[r²SCAN] Ag2VF7 (space group C2/c): r²SCAN energy gap without spin-orbit interaction = 0.47 eV
[r²SCAN] Fe₃Ni intermetallic (space group I4/mmm, tetragonal): volume = 12 Å^3/atom